Simulation summary

An F atom (in CHF2; bonded to C) of reacted CF2 (turned into CHF2 (with H from the slab, on Hf and O)) on am-HfO2 with a surface OH concentration of 6.7 per nm² (coverage 0.84 × 10¹⁴ cm⁻²) was studied in PBEsol ΔSCF on r²SCAN+rVV10 geometries (remark: its lab check passed, but had no case like this; one small patch, and a learned potential made the glass; other products may be lower), where its F 1s binding energy (referenced to the vacuum level of the adsorbate-free surface, calibrated to one measured line) equals 691.41 eV. a Si monovacancy near the interface between Si3N4 and Si(001) (on the Si side, 3.8 Å from interface 1, site with 4 Si nearest neighbors, Fermi level at the Si valence band maximum, Si reservoir) was studied in HSE06 (remark: one site in one model; not checked against measurements), where its E_f (q = +1) equals 2.94 eV. Within HSE06-D3(BJ)//r²SCAN+rVV10, the reaction Ga* + 3 F* + 2 CF3COOH(g) → Ga vacancy + GaF(CF3COO)2(g) + 2 HF(g) at a top Ga atom (originally bonded to 5 F) on (01-12) GaF3 at the fivefold site (2.01 nm² slab cell) (remark: r2SCAN+rVV10 missed its lab check on which materials etch) is found to have an overall reaction energy per removed atom of 3.86 eV. Within r²SCAN+rVV10, individual K atom on a free-standing 1H-MoSe2 membrane with a defect cut from its upper face by removing one Mo and three Se atoms bonded to it (adatom site after deposition from below) (remark: this method missed its lab check) is found to have a height above the mid-plane of the sheet of -2.90 Å.